{"compound": "Ta2W4PS9Se2", "space_group": "P1, No. 1", "system": "widely separated impurity pair", "method": "MACE-MPA-0 (machine-learned potential)", "remark": "doubtful: it includes the strain energy of another functional's geometry", "defect–defect interaction energy (negative if attractive) [eV]": -0.040}
{"compound": "MgCd7Se4Te4", "space_group": "Cm, No. 8", "system": "near configuration", "method": "r2SCAN+D3(BJ)-ATM", "remark": "doubtful: it includes the strain energy of another functional's geometry", "defect–defect interaction energy (negative if attractive) [eV]": -0.229}
{"compound": "La6Pd12PtZn4 intermetallic", "space_group": "Amm2, No. 38", "system": "near configuration", "method": "PET-OMAD-S (machine-learned potential)", "defect–defect interaction energy (negative if attractive) [eV]": 0.450}
{"compound": "Ti16Cu2Ag9 intermetallic", "space_group": "C2/m, No. 12", "system": "near configuration", "method": "HSE06", "remark": "doubtful: it includes the strain energy of another functional's geometry", "defect–defect interaction energy (negative if attractive) [eV]": -0.034}